Computed values

At the GGA-PBEsol level, BAl₆As₆Sb [R3m, rhombohedral] shows an enthalpy of formation of -0.20 eV per atom.
According to HSE06 hybrid DFT, Ti₂MoAl₃ [Cmmm, orthorhombic] (remark: doubtful: it includes the strain energy of another functional's geometry) has an enthalpy of formation of -0.39 eV per atom.
At the r2SCAN meta-GGA level, ScSnCl5 [Immm] shows an enthalpy of formation of -1.77 eV per atom.
At the r2SCAN+rVV10 level, TaW₄Ru₄ [I4/mmm, tetragonal] shows an enthalpy of formation of 0.11 eV per atom.
According to rev-vdW-DF2, W₃NbS₆Te₂ [Imm2, orthorhombic] (remark: doubtful: it includes the strain energy of another functional's geometry) has an enthalpy of formation of -0.83 eV per atom.
According to mBEEF, Ge₇S₂Se₂Te₃ [R3̄m, rhombohedral] (remark: doubtful: it includes the strain energy of another functional's geometry) has an enthalpy of formation of -0.02 eV per atom.
According to HSE06 hybrid DFT, Pb₃HgZnS₅ [R3m, rhombohedral] has an enthalpy of formation of -0.40 eV per atom.
According to GGA-PBEsol, MgZnPt₃Si [R3m, rhombohedral] has an enthalpy of formation of -0.65 eV per atom.
According to r2SCAN meta-GGA, SrTi2HfO6 [P-6m2] has an enthalpy of formation of -2.67 eV per atom.
According to r2SCAN meta-GGA, Co₆Al₅Ga₃ [Pm, monoclinic] (Pm ordered phase, 42% dissimilar pairs) has an enthalpy of formation of -0.33 eV per atom.
According to GGA-PBEsol, PtGe₄ [P3₁21, trigonal] has an enthalpy of formation of -0.19 eV per atom.
At the HSE06 hybrid DFT level, Ag₂B₂S₂TeSe [C2, monoclinic] shows an enthalpy of formation of -0.17 eV per atom.
At the HSE06 hybrid DFT level, CaTlInPbCl₆ [R3, rhombohedral] shows an enthalpy of formation of -1.51 eV per atom.
According to r2SCAN+SOC, CuHgInTe3 [Cm] (remark: doubtful: it includes the strain energy of another functional's geometry) has an enthalpy of formation of -0.31 eV per atom.
At the SevenNet-0 (machine-learned potential) level, Zn₅CuSiO₈ [Immm, orthorhombic] shows an enthalpy of formation of -1.48 eV per atom.
According to SCAN, TaAlSi [P3₁12, trigonal] (remark: doubtful: it includes the strain energy of another functional's geometry) has an enthalpy of formation of -0.32 eV per atom.
According to HSE06+D3(BJ), Ca₂CrO₃Br [P4/nmm, tetragonal] (remark: not the ground state; doubtful: it includes the strain energy of another functional's geometry) has an enthalpy of formation of -2.72 eV per atom.
At the GGA-PBEsol level, BeHgGe₂As₄ [P1, triclinic] shows an enthalpy of formation of -0.02 eV per atom.
At the GGA-PBEsol level, RuWO₅ [C2/c, monoclinic] shows an enthalpy of formation of -1.36 eV per atom.
According to DFT-LDA, TaFeSb [P6₃mc, hexagonal] (remark: doubtful: it includes the strain energy of another functional's geometry) has an enthalpy of formation of -0.18 eV per atom.
At the r2SCAN meta-GGA level, CrAg₇ [I4/mmm, tetragonal] (remark: not the ground state; doubtful: it includes the strain energy of another functional's geometry) shows an enthalpy of formation of 0.10 eV per atom.
According to vdW-DF-C09, Ti₂Mn₄Al₃ [P3̄m1, trigonal] (remark: doubtful: it includes the strain energy of another functional's geometry) has an enthalpy of formation of -0.32 eV per atom.
According to SOGGA, TaFeGa₅ [P4/mmm, tetragonal] has an enthalpy of formation of -0.19 eV per atom.
At the rev-vdW-DF2 level, PtPdSe₃S [C2/m, monoclinic] (P1̄ ordered phase, 46% dissimilar pairs) (remark: doubtful: it relaxed to a cell whose proportions differ from the given one's by over 8%) shows an enthalpy of formation of -0.35 eV per atom.
At the vdW-DF3-opt1 level, Ta₂Sn₃S₁₀ [P3̄m1, trigonal] (remark: doubtful: it includes the strain energy of another functional's geometry) shows an enthalpy of formation of -0.76 eV per atom.
According to rSCAN, PdS₂Br₆ [P1̄, triclinic] (remark: doubtful: it includes the strain energy of another functional's geometry) has an enthalpy of formation of -0.29 eV per atom.
At the r2SCAN meta-GGA level, ZnIrF6 [P-31c] shows an enthalpy of formation of -2.01 eV per atom.
According to PET-OMat-S (machine-learned potential), TiCr5In2 [P-4m2] has an enthalpy of formation of 0.33 eV per atom.
According to WC, ScPdGa [P6̄m2, hexagonal] (remark: doubtful: it includes the strain energy of another functional's geometry) has an enthalpy of formation of -0.83 eV per atom.
According to WC, MnCo₂Ga₃ [P4/mmm, tetragonal] has an enthalpy of formation of -0.24 eV per atom.
At the rVV10 level, HfZrPtSe6 [Cm] shows an enthalpy of formation of -0.94 eV per atom.
According to r2SCAN meta-GGA, Mg₂TiO₄ [I4̄2d, tetragonal] has an enthalpy of formation of -3.10 eV per atom. In experiments on Mg2TiO4 (Fd-3m), the formation enthalpy is -2164 kJ/mol, or -3.2046 eV/atom (298 K).